Computed values

AlGaY in P6_3/mmc, no. 194, (0001) surface
functional: PBEsol
surface energy: 1.39 J/m²

Ag2TiC in I4/mmm, no. 139, (001) surface
functional: r²SCAN
surface energy: 0.83 J/m²

SnTiCl6 in R3, no. 146, (10-17) surface
functional: r2SCAN+rVV10
surface energy: 0.28 J/m²

C10H17 in P-1, no. 2, (111) surface
functional: r2SCAN+rVV10
surface energy: 0.10 J/m²

PtRuZrHfSb2 in Pmm2, no. 25, (101) surface
functional: r²SCAN
remark: may be polar
surface energy: 1.71 J/m²

IrRhNdLaO6 in Cm, no. 8, (010) surface
functional: r²SCAN
surface energy: 1.58 J/m²

Ag2ZnSiTe4 in I-42m, (102) surface
functional: r²SCAN
surface energy: 0.28 J/m²

half-Heusler BiCoHf, (100) surface, treated as non-magnetic
functional: r2SCAN+rVV10
surface energy: 2.04 J/m²